Simulation summary

ordered Mg$_{0.5}$Zn$_{0.5}$Se (R$\bar{3}$m) by PET-MAD-S 1.6 (machine-learned potential) => Hill-averaged shear modulus G$_{H}$ 31.66 GPa, E$_{VRH}$ 82.75 GPa, elastic stiffness constant C$_{11}$ 120.9 GPa, elastic stiffness constant C$_{12}$ 51.84 GPa, elastic stiffness constant C$_{13}$ 41.69 GPa, elastic stiffness constant C$_{33}$ 130.0 GPa
AlTiC$_{2}$ (R$\bar{3}$m) by DFT-r2SCAN => in-plane ρ$_{0}$ × λ (⊥ c) 7.455 10⁻¹⁶ Ω m², product of resistivity and electron mean free path along the c direction 12.93 10⁻¹⁶ Ω m²